We ran GGA-PBEsol on Ca substituting for Sr (3-fold site) in Sr2ZnAsBi in P-1 (1 in 12) and found that its substitution energy is 0.15 eV.
We ran PET-MAD-S 1.6 (machine-learned potential) on I replacing Te (I(Te)) in Pb2SeTe in Pmmn (1 in 8) and found that its substitution energy is -0.19 eV.
When Cu replacing Si (Cu(Si)) in zinc metasilicate in Ibam (1 in 8) is calculated with r²SCAN (remark: doubtful: it includes the strain energy of another functional's geometry), the substitution energy is 10.13 eV.
When Se replacing Te (Se(Te)) (site 2 of 4) in Hg2ZnSTe2 in Cm (1 in 12) is calculated with GGA-PBEsol, the substitution energy is -0.37 eV.
We ran GGA-PBEsol on Sn substituting for Si in Ir2Si in Pnma (1 in 8) and found that its substitution energy is 2.34 eV.
We ran GGA-PBEsol on Cd replacing Nb (Cd(Nb)) in Cr3Si-type Nb3Si (1 in 24) and found that its substitution energy is 1.04 eV.
When Al replacing B (Al(B)) in SrGa2B2O7 in R32 (1 in 8) is calculated with PET-OMat-S+D3(BJ) (machine-learned potential), the substitution energy is 0.33 eV.
When Au replacing Ni (Au(Ni)) (3-fold site) in Ti4NbNi3Ge4 (titanium niobium nickel germanide) in Pm (1 in 6) is calculated with HSE, the substitution energy is 0.65 eV.
When Te substituting for Se (3-fold site) in Sb8Se3 in C2/m (1 in 9) is calculated with r2SCAN+rVV10 (remark: doubtful: it includes the strain energy of another functional's geometry), the substitution energy is 0.21 eV.
When Mg replacing Sc (Mg(Sc)) in C15 ScNi2 (1 in 8) is calculated with r²SCAN, the substitution energy is 0.65 eV.
When Hf replacing Ta (Hf(Ta)) in MgTaRh2 intermetallic in P4/mmm (1 in 8) is calculated with GGA-PBEsol, the substitution energy is -1.10 eV.
We ran rVV10 on As replacing Se (As(Se)) (site 3 of 3) in TaPtSSe3 in P3m1 (1 in 12) and found that its substitution energy is 0.66 eV.
When Nb replacing Hf (Nb(Hf)) in HfSb (hafnium antimonide) in P2_13 (1 in 16) is calculated with optB88-vdW (remark: doubtful: it includes the strain energy of another functional's geometry), the substitution energy is 0.87 eV.
When Hg replacing Al (Hg(Al)) (site 1 of 2) in GaAl3As4 (gallium aluminum arsenide) in I-42m (1 in 12) is calculated with HSE (remark: doubtful: it includes the strain energy of another functional's geometry), the substitution energy is 2.33 eV.
When Ge substituting for Sb (site 2 of 4) in Sb4SeTe5 in R3m (1 in 16) is calculated with MACE-MPA-0+D3(BJ) (machine-learned potential), the substitution energy is 0.09 eV.
We ran r²SCAN on Pt replacing Rh (Pt(Rh)) in MgRh2 intermetallic in Fd-3m (1 in 16) and found that its substitution energy is -0.69 eV.
We ran optB88-vdW on Ga substituting for Al (5-fold site) in Ba2In5Al3 in C222 (1 in 9) (remark: doubtful: it includes the strain energy of another functional's geometry) and found that its substitution energy is -0.11 eV.
When Si replacing Sn (Si(Sn)) in SnGe3 (tin germanide) in R-3m (1 in 8) is calculated with GGA-PBEsol, the substitution energy is 0.04 eV.
When Zn replacing Cu (Zn(Cu)) in HfPt6Cu intermetallic in P4/mmm (1 in 4) is calculated with GGA-PBEsol, the substitution energy is -1.05 eV.
When Ge substituting for As (next to 3 Au and 6 Ca) in CaAuAs in P31m (1 in 9) is calculated with PET-MAD-S 1.6 (machine-learned potential), the substitution energy is 0.86 eV.
When Cd replacing In (Cd(In)) (next to 4 As) in In3Ga4P3As4 in R3m (1 in 9) is calculated with GGA-PBEsol (remark: doubtful: it relaxed to a cell whose proportions differ from the given one's by over 8%), the substitution energy is 0.57 eV.
When Si substituting for Al in MgZrRhAl in F-43m (1 in 8) is calculated with r2SCAN+SOC, the substitution energy is 0.84 eV.
When Cd substituting for Zn (site 1 of 3) in Mg2Zn5O7 in C2/m (1 in 15) is calculated with r²SCAN, the substitution energy is 1.10 eV.
We ran r2SCAN+D3(BJ)-ATM on P substituting for C (next to 3 V and 3 Zr) in Zr3VIn2C2 in P3m1 (1 in 8) (remark: doubtful: the cells may be in different spin or electronic states, so their differences needn't come from the stated change) and found that its substitution energy is -0.64 eV.
When Ca replacing Sr (Ca(Sr)) (site 2 of 2) in pseudowollastonite-type strontium metasilicate (1 in 6) is calculated with HSE, the substitution energy is 0.17 eV.
When Ca replacing Sc (Ca(Sc)) (site 1 of 2) in YSc3Sb4 (yttrium scandium antimonide) in Cmmm (1 in 12) is calculated with r2SCAN+rVV10 (remark: doubtful: it includes the strain energy of another functional's geometry), the substitution energy is 0.53 eV.
We ran r²SCAN on Fe replacing Ni (Fe(Ni)) in half-Heusler ZrNiBi (1 in 8) and found that its substitution energy is 0.16 eV.
We ran optPBE-vdW on Ni replacing Pd (Ni(Pd)) (next to 2 Pd, 6 Ru and 4 Ta) in Ta2Ru3Pd3 intermetallic in Pmmm (1 in 12) and found that its substitution energy is 0.09 eV.
When Ga replacing In (Ga(In)) in Cu2InMnSe4 (copper indium manganese selenide) in I-42m (1 in 4) is calculated with GGA-PBEsol, the substitution energy is -0.15 eV.
We ran HSE on Ag replacing Ir (Ag(Ir)) (4-fold site) in La2Ir3CuP4 (lanthanum iridium copper phosphide) in C222 (1 in 9) (remark: doubtful: it includes the strain energy of another functional's geometry) and found that its substitution energy is 0.31 eV.
We ran HSE on Cu substituting for Au (next to 11 Au, 1 Pt and 1 Sr) in SrPtAu11 in P-1 (1 in 22) and found that its substitution energy is 0.04 eV.
When As replacing Te (As(Te)) (site 1 of 2) in Hf5S2Se6Te2 in P3m1 (1 in 6) is calculated with HSE06+D3(BJ) (remark: doubtful: it includes the strain energy of another functional's geometry), the substitution energy is 1.25 eV.